Task: estimate the rev-vdW-DF2 result for CHCH₂NH₂(ads) on CoSi₂(110) with Co/Si termination.
Answer: shortest bond from adsorbate C to surface Si 1.92 Å, shortest bond from adsorbate N to surface Co 2.08 Å, C-H bond length within the adsorbate 1.10 Å, C-C bond length within the adsorbate 1.52 Å, C-N bond length within the adsorbate 1.51 Å and N-H bond length within the adsorbate 1.03 Å

Task: estimate the rev-vdW-DF2 result for CH₃(ads) on TiSi₂(111) (C54 phase, Si-terminated, precovered with N(CH₃)₂ at 3.7 × 10¹⁴ cm⁻²) (1.36 nm² cell).
Answer: shortest bond from adsorbate C to surface Si 1.94 Å and C-H bond length within the adsorbate 1.10 Å